Simulation summary

monoclinic manganese bromide (MnBr2) [C2/m, monoclinic], pressurized to 1.5 GPa by rev-vdW-DF2 → largest spin moment on one atom 4.350 μB; vs measured: MnBr2 (trigonal, P-3m1) at ambient pressure: ordered moment 5 μB (for Mn, 1.35 K)